DFT results

[transition-state theory on HSE06-D3(BJ)//r²SCAN+rVV10] monoclinic HfO2(-111) hydroxylated to 2.3 OH/nm² at terminal sites and 2.3 OH/nm² at bridging sites, reaction O-[C3H9Si]* + Ru(EtCp)2 → O-Ru(EtCp)* + [C3H9Si]EtCp (Ru(EtCp)2 = bis(ethylcyclopentadienyl)ruthenium) at a full inhibitor layer of (dimethylamino)trimethylsilane (bound by SiMe3(NMe2) + H* → SiC3H9* + C2H7N; 3.1 per nm²), less one molecule per cell,, in-plane cell area 1.31 nm², pressure of the gas 10 Pa (remark: not checked against measurements; from a constrained structure, not a true saddle; the reference layer relaxed to a lower form; with estimated vibrations): common logarithm of the forward reaction rate coefficient (per second, from the adsorbed state) at 250 °C = -31.9